amorphous In-Ga-Zn oxide (In:Ga:Zn = 2:1:3), Zn atom (neighbours O at 2.01, 2.01 and 2.08 Å; H at 1.73 Å; nearest metal Zn at 3.05 Å; 1.73 Å from the defect) at an O vacancy holding one H (charge +1; as H on metal; the missing O was bonded to 2 In and 2 Zn; nearest metals Zn at 2.0 Å, In at 2.3 Å, In at 2.3 Å, Zn at 3.0 Å and Zn at 3.1 Å) / LAK on r2SCAN geometries (remark: such values missed their lab check; a learned potential made the glass) / nuclear quadrupole coupling constant C_Q of ⁶⁷Zn: 16.2 MHz / asymmetry ηQ of the quadrupole coupling tensor: 0.84
SiBrI2 adsorbed on the Si-terminated Mo5Si3(110) surface / optB88-vdW//rev-vdW-DF2 (remark: the same calculation in rev-vdW-DF2 missed its lab check) / ΔE_form (ref. HBr(g), SiH4(g), HI(g), H2(g)): -3.91 eV
a bilayer of GaSe-type Ga2SeTe (Te-Ga-Ga-Se from the bottom) on ZrSe2 sliding from AbC AccA to AbC BaaB stacking, sites lettered from the bottom, anions in capitals, strained to a common lattice / LDA (remark: not checked against measurements) / lattice constant a: 3.789 angstrom
clean rutile GeO2(110) surface after O → 2 Br exchange at 3.7 O sites per nm², 1.07 nm² cell / r2SCAN+rVV10 (remark: a rebuilt layer, which a real surface needn't reach; from a provisional projection; sensitive to the slab's thickness; this coverage is unstable against its neighbours, or a lower structure was missed) / initial-state average ICOHP of the back bonds to O left unbroken, for surface Ge that gains 1 added Br neighbors: -5.35 eV / average Ge-O back-bond ICOHP after surface modification (unbroken bonds, surface Ge with 1 added Br): -5.64 eV
CF3COOH adsorbed on the clean m-ZrO2(-111) surface, coverage 0.75 per nm², intact / r2SCAN+rVV10 (remark: at best metastable, as a reacted form is lower in r2SCAN+rVV10; a bond of the surface opens) / substrate deformation energy E_def,sub: 1.55 eV / adsorbate deformation energy: 2.25 eV / interaction energy between the distorted adsorbate and distorted surface: -5.98 eV / ΔEc,nl on adsorption (nonlocal dispersion term): -0.36 eV
a-InGaZnO (In:Ga:Zn = 2:1:1), In atom (bonded to 5 O; to 4 O without the defect; 3.99 Å from the defect) at an O vacancy with one H 2.6 Å away (charge -1; as H on metal; the missing O was bonded to 2 In and 2 Zn; the metals nearest to the vacant site are Zn at 1.6 Å, In at 1.9 Å, In at 2.1 Å, Zn at 2.5 Å and Zn at 3.5 Å) / HSE06 on r2SCAN geometries (remark: such values missed their lab check, which had only other elements; a learned potential made the glass; metals trap two of the electrons, and in HSE06 such forms are almost never as stable as charge +1) / ¹¹⁵In C_Q: 254 MHz
copper (No. 225), K diffusing by the vacancy mechanism, on Cu's site, paired with a vacancy of Cu / r²SCAN / q_Bader(K) at the transition state: 0.56 e / K magnetic moment at the saddle point: 0 Bohr magnetons / relaxation volume at the saddle point: 14.5 Å³ / shortest K–Cu separation in the transition-state geometry: 2.62 angstrom
carbon-doped oxide (SiCOH) with one CH3 for every three Si (amorphous Si30C10O55H30 model), reaction Si-O + H2S → Si-SH + H-O of one molecule with one Si-O bond, at one 1.62 Å bond picked as typical, with the attacked Si bonded to 4 O, and the leaving O to 2 Si at an angle of 137° to the bond, in the product / r2SCAN+rVV10 (remark: the glass is a bond-switching model; the attacked bond doesn't fully break) / separation between the Si under attack and the departing O: 2.00 angstrom / separation between the Si under attack and the incoming molecule's S: 2.17 angstrom / distance d(S–H) between the molecule's S and the H being transferred: 3.49 angstrom / distance between the leaving-group oxygen and the transferring hydrogen: 1.00 angstrom